Ni<sub>2</sub>FeNb (space group #123) by LDA => average volume per atom 11.4 A^3/atom
ScRbSeS (space group #6), 3 + 3 superlattice by PET-OMAD-S (machine-learned potential) => average volume per atom 25.1 A^3/atom